compound  symmetry  system  functional  remark  result
clean Si(001)-2×1  -  reaction SiH3Cl(g) → SiH2Cl* + H* (dissociative adsorption) at the two atoms of one dimer (bare Ge and bare Ge), 2.36 nm² cell  transition-state theory on rev-vdW-DF2//r2SCAN+rVV10  r2SCAN+rVV10 missed its lab check on barriers  log10 of the reaction rate per free site in s⁻¹ from the gas at 1 Torr and 400 °C 0.0; log10 of the reaction rate per free site in s⁻¹ from the gas at 1 Torr and 600 °C 0.5; log10 of the reaction rate per free site in s⁻¹ from the gas at 1 Torr and 800 °C 0.8; log10 of the reaction rate per free site in s⁻¹ from the gas at 1 Torr and 1000 °C 1.1; base-10 logarithm of the rate constant (s⁻¹) at 400 °C, with the adsorbed state as the initial state 7.3; base-10 logarithm of the rate constant (s⁻¹) at 600 °C, with the adsorbed state as the initial state 8.3
H-terminated InP(001)-(2×2)  -  neutral Si atom on In's site, a single H on every dimer, surface cell of 1.39 nm²  HSE06-D3(BJ)//r2SCAN+rVV10  r2SCAN+rVV10 missed its lab check  segregation energy from the tenth atomic layer to the second atomic layer (negative if favourable) -0.39 eV; segregation energy from the tenth atomic layer to the fourth atomic layer (negative if favourable) -0.57 eV; segregation energy from the tenth atomic layer to the sixth atomic layer (negative if favourable) -0.13 eV
H adlayer on γ-TiAl (110), Al termination  -  supercell area of 1.37 nm²  rev-vdW-DF2  not checked against measurements  mean formation energy per adsorbate at 0.7 per nm², against H2(g) -0.57 eV; mean formation energy per adsorbate at 2.2 per nm², against H2(g) -0.58 eV; mean formation energy per adsorbate at 4.4 per nm², against H2(g) -0.55 eV; mean formation energy per adsorbate at 6.6 per nm², against H2(g) -0.50 eV; mean formation energy per adsorbate at 8.8 per nm², against H2(g) -0.44 eV; mean formation energy per adsorbate at 11.0 per nm², against H2(g) -0.38 eV
amorphous form of InGaZnO4  -  O atom (bonded to 1 In, 1 Ga and 2 Zn at 1.86 to 2.18 Å), pristine, quenched model 3  HSE06 on r2SCAN geometries  such values missed their lab check; a learned potential made the glass  ¹⁷O quadrupole coupling C_Q (eQV_zz/h) -2.16 MHz
isolated neutral C–Br diatomic system  -  most stable electronic state found, plus sign indicates excess positive charge on the Br side  scalar-relativistic r2SCAN  -  electric dipole moment at an internuclear distance of 0.125 Å 0.73 D; electric dipole moment at an internuclear distance of 0.15 Å 0.50 D; electric dipole moment at an internuclear distance of 0.2 Å 0.19 D; electric dipole moment at an internuclear distance of 0.25 Å 0.08 D; electric dipole moment at an internuclear distance of 0.3 Å -0.81 D; electric dipole moment at an internuclear distance of 0.35 Å -0.07 D
In dissolved interstitially in amorphous silicon nitride SiN:H with 20% H  -  Fermi level at the middle of the band gap  DD-PBE0 on r2SCAN geometries  not checked against measurements; the glass is a bond-switching model; the guest binds to a flaw of the glass in some cells  q of the most stable charge state 1 e
bare (-111) surface of monoclinic ZrO2  -  surface Zr atom (bonded to 6 O and H, and to C of the adsorbate; 1.5 Å below the adsorbate-free surface's top heavy atom) beside intact adsorbed Hf(NEtMe)4, surface coverage 0.75 nm⁻²  r2SCAN+rVV10  -  smallest bonded Zr–O distance 2.07 angstrom; longest Zr–O bond length 2.15 angstrom; bonded Zr–H distance 2.28 angstrom; zirconium–carbon bond distance to the adsorbate 2.91 angstrom
gas-phase reaction SiMe3(NHMe) → SiHMe3 + HN=CH2  -  -  transition-state theory on ωB97M(2)//PBE0-D3(BJ)  not checked against measurements  log10 k_uni (s⁻¹) in the high-pressure limit at 200 °C -25.8; log10 k_uni (s⁻¹) in the high-pressure limit at 300 °C -19.1; log10 k_uni (s⁻¹) in the high-pressure limit at 400 °C -14.4
alpha-quartz GeO2  -  B at the Ge position, q = 0, S = 1/2, approximately C1 symmetry  r2SCAN on HSE06 geometries  -  net spin magnetization summed over all B sites 0.00 electrons; net spin magnetization summed over all Ge sites -0.01 electrons; net spin magnetization summed over all O sites 1.01 electrons
bare α-Al2O3 (0001) substrate  -  surface Al atom (bonded to 5 O; 1.5 Å below the adsorbate-free surface's top heavy atom) beside reacted SiMe3(OMe) (split into C3H9OSi (on Al and O) and CH3 (on Al)), surface coverage 0.73 nm⁻²  PBEsol ΔSCF on r2SCAN+rVV10 geometries  its lab check passed, but had no case like this; its calibration, in a metal, may not carry over; other products may be lower  aluminum 2p3/2 ionisation energy referred to the adsorbate-free surface's vacuum level after calibration against a single measured line 78.71 eV
an interstitial H2 molecule in amorphous In-Ga-Zn oxide (In:Ga:Zn = 1:3:6)  -  mean over sites beside voids  DD-PBE0 + transition-state theory with r2SCAN prefactors  a learned potential made the glass; not checked against measurements  common logarithm of the H2 jump rate over the lowest barrier, per second, 100 °C, charge state 0 -1.2; common logarithm of the H2 jump rate over the lowest barrier, per second, 250 °C, charge state 0 2.6; common logarithm of the H2 jump rate over the lowest barrier, per second, 400 °C, charge state 0 4.7
4H-SiC  P63mc, hexagonal  Li at the C position, 4H polytype, C k site, charge state +3, off-site Li resembling an interstitial-vacancy pair, free-carrier scattering neglected, defect concentration 1×10²⁰ cm⁻³, directionally averaged  PBEsol (partly with r2SCAN force constants) + T-matrix and Boltzmann transport  the same calculation in r2SCAN missed its lab check on dopants that give free carriers; from a small supercell, whose images affect the defect strongly  lattice thermal conductivity κ_L at 300 K in the mass-only approximation for defect scattering 420 W/mK
single Mg impurity atom in a bond-switched amorphous SiO2 network at ordinary density  -  q = +2 e, averaged over the simulation cells  PBEsol on r2SCAN geometries  not checked against measurements; the glass is a bond-switching model  E_m for migration 10 Å away from the lowest-energy site 1.10 eV
CH4 adsorbate on Ru(10-15)  -  -  r2SCAN+rVV10//rev-vdW-DF2  the same calculation in rev-vdW-DF2 missed its lab check  adsorbate binding energy (negative = attractive) -0.43 eV
amorphous 3:1:1 indium-gallium-zinc oxide  -  O atom (bonded to 2 In and 1 Zn; 2.70 Å from the defect) at an O vacancy holding two H (charge 0; as two H on metals; the missing O was bonded to 3 In and 1 Ga; nearest metals Ga at 1.8 Å, In at 2.3 Å, In at 2.7 Å, In at 2.7 Å and In at 3.4 Å)  HSE06 on r2SCAN geometries  such values missed their lab check; a learned potential made the glass  ¹⁷O quadrupole coupling C_Q (eQV_zz/h) 6.18 MHz
quartz (SiO2)  P3221, trigonal  N-Cu pair (N_O–Cu_i), charge -1, spin 1/2, about C1 symmetry, nucleus: Cu with 1 N at 1.90 Å, 1 Si at 2.31 Å and 1 O at 2.36 Å, part of the defect and with the most spin  HSE06  transition-metal guests' couplings missed their lab check; this charge is never the stable one  smallest-magnitude principal value of the ⁶³Cu hyperfine tensor 2355 MHz; middle-magnitude principal ⁶³Cu HFCC 2383 MHz; ⁶³Cu hyperfine A-tensor eigenvalue with the largest absolute value 2508 MHz; core-polarization contribution to the isotropic hyperfine coupling constant of ⁶³Cu 13.1 MHz